We ran HSE06 ΔSCF on r2SCAN geometries on Mg_{Zn}–Va_{Zn} in monoclinic InGaZnO4 (P2/m) (Ga and Zn ordered in rows, charge -2, atom: Mg with 5 O at 1.96 to 2.08 Å, part of the defect) (remark: such values missed their lab check, which had only other elements; the frozen core may make Mg's shifts 10 to 20% too large) and found that its Mg 2p core-level binding energy shift relative to substitutional Mg on the Zn site in charge state 0 is -0.88 eV.
When the reaction [C8H17O3P]H* + RuO4 → [C8H17O3P]ORuO2(OH)* at a full inhibitor layer of octylphosphonic acid (bound by OctPO3H2 + OH* → PC8H18O3* + H2O; 0.7 per nm²) on methylated amorphous SiO2 with 2.8 Si-CH3/nm² and 1.4 OH/nm² (model of SiOCH) (1.45 nm² cell, gas at 10 Pa) is calculated with transition-state theory on ωB97M-V//r2SCAN+rVV10 (remark: not checked against measurements; its electronic state is in doubt; one patch of a glass that a learned potential made; the slab may have a lower form; with estimated vibrations), the log10 of the net rate per site in s⁻¹ at 150 °C, ignoring competing reactions is -6.6, the log10 of the net rate per site in s⁻¹ at 250 °C, ignoring competing reactions is -5.2 and the log10 of the net rate per site in s⁻¹ at 350 °C, ignoring competing reactions is -4.2.
We ran r2SCAN meta-GGA on an O atom (bonded to 2 In and 1 Ga; to 2 In and 2 Ga without the defect; 2.25 Å from the defect) at an O vacancy (charge 0; the missing O was bonded to 1 In and 2 Ga; nearest metals Ga at 1.6 Å, Ga at 1.8 Å, In at 2.2 Å, Ga at 3.2 Å and Ga at 3.5 Å) in amorphous indium-gallium oxide (1:2 In:Ga) (remark: such values missed their lab check; a learned potential made the glass) and found that its ¹⁷O quadrupolar coupling constant C_Q is -5.02 MHz and its EFG asymmetry parameter η is 0.28.
When the gas-phase reaction of Ga(SiH3) with a free electron to produce Ga and the SiH3⁻ anion is calculated with B2GP-PLYP-D3(BJ)//ωB97X-D3(BJ) (remark: not checked against measurements), the thermodynamic threshold energy at 0 K is 1.02 eV.
We ran scalar-relativistic r2SCAN on an isolated neutral Zr–Cs atom pair (lowest electronic state found, relative to the separate atoms) (remark: not checked against measurements; r2SCAN's free Zr atom has a configuration that isn't the lowest in CCSD(T)) and found that its E_int at R = 3 Å is -0.485 eV.
When the gas-phase reaction Te(OH)2 → Te(OH) + OH is calculated with PBE0-D3(BJ), the Te-O bond distance to the departing ligand in the reactant complex is 1.949 Å, the summed Wiberg-Mayer bond order to the departing ligand is 0.83, the relaxed force constant (1/compliance constant) of the scissile bond is 338 N/m, the sum of Bader atomic charges over the leaving ligand in the reactant is -0.56 e and the electronic dissociation energy to unrelaxed fragments is 302 kJ/mol.
We ran HSE06 on r2SCAN geometries on an In atom (bonded to 5 O at 2.07 to 2.23 Å) in amorphous In-Zn oxide (In:Zn = 5:1) (defect-free, quenched sample 2) (remark: such values missed their lab check, which had only other elements; a learned potential made the glass) and found that its C_Q (e²qQ/h) of ¹¹⁵In is 152 MHz.
When Mo thermal ALD on Mo(110) with MoF5 as the precursor and HCHO as the co-reactant (doses: 10 Pa for 2 s then 100 Pa for 10 s, with 5 s purges) is calculated with a mean-field microkinetic model on RPBE//rev-vdW-DF2 (worse than guessing on published processes) (remark: this model missed its lab check; saturation is unsure, as dense layers rebuild the surface; no growth of Mo, with solid C favoured; that may be false, as this functional puts deposition too far uphill; not yet steady), the net Mo GPC at 400 °C is -0.0054 atoms/nm².
When the gas-phase dissociation AsHMe2 → AsHMe + CH3 is calculated with B2GP-PLYP-D3(BJ)//ωB97X-D3(BJ) (remark: not checked against measurements), the energy required to break the bond at T = 0 K is 2.63 eV.
We ran B2GP-PLYP-D3(BJ)//ωB97X-D3(BJ) on the gas-phase DEA pathway of SiCl(NCO) with SiCl⁻ as the ionic fragment and NCO as the neutral fragment (remark: not checked against measurements) and found that its thermodynamic threshold energy at 0 K is 3.65 eV.
We ran r2SCAN+rVV10 on GaN (wurtzite), Hf content 6.25% of cation sites, compensating cation vacancies 2.08% of cation sites (stress-free, one quasi-random Ga44Hf3N48 cell) and found that its mass per unit volume is 6.410 g/cc, its ω_eff,⊥ of the polar phonons (⊥ c) is 540 cm⁻¹ and its effective polar phonon frequency (∥ c) is 505 cm⁻¹.
When MgO with the sodium chloride structure ((111) film clamped to the lattice of VN, space group R-3m, pseudocubic axes a ≤ b ≤ c, single domain at 0 K and fixed strain) is calculated with DFT (PBEsol) (remark: not checked against measurements; r2SCAN+rVV10 misses the rise in permittivity seen in real (Be,Mg)O films), the cross-plane relative permittivity εr from the D–E chord between ±1 MV/cm is 8.81, the induced OOP polarization at a bias field of 1 MV/cm is 0.69 μC/cm2 and the out-of-plane energy storage density at 1 MV/cm is 0.35 J/cm³.
We ran r2SCAN+rVV10 on the reaction H2(g) + Cl* → H* + HCl(g) (exchange with a surface group; the two bonds swap partners) at a surface Si atom on Cl-covered Si(001)-2×1, strained by −1.5% in its plane (2.29 nm² cell) and found that its transition-state interatomic distance of the H–Si bond made in the reaction is 1.69 Å, its transition-state interatomic distance of the H–Cl bond made in the reaction is 1.73 Å, its d(H–H) at the TS (bond cleaved) is 0.90 Å, its transition-state interatomic distance of the Si–Cl bond broken in the reaction is 2.64 Å and its lower bound on the imaginary vibrational wavenumber of the transition state is 668 cm⁻¹.
When the gas-phase reaction MoO2Br2 + Si(OCH3)(OSiH3)3 → MoO2(OSi(OSiH3)3)Br + CH3Br (second reactant: a molecular model of a methoxy group; surface modeled: silica) is calculated with PBE0-D3(BJ)//ωB97X-D3(BJ) (remark: not checked against measurements), the 298 K reaction enthalpy is -25.3 kJ/mol.
When a shorted capacitor of polar (Pca21) ZrO2 (001) between Ti-ended TiN(111) electrodes (8 cation planes thick, rock-salt TiN strained to fit the film, abrupt single-domain model, polarization counted from cubic fluorite) is calculated with r2SCAN+rVV10 (remark: not checked against measurements), the min. principal electrode strain for lattice matching to the film (tensile > 0) is 1.7 % and the principal strain ε_max of the electrode constrained to the film lattice (negative if compressive) is 1.9 %.
When the gas-phase dissociation Ni(CO)3(NMe3) → Ni(CO)2(NMe3) + CO is calculated with r2SCAN-D4//ωB97X-D3(BJ) (remark: not checked against measurements), the energy required to break the bond at T = 0 K is 1.42 eV.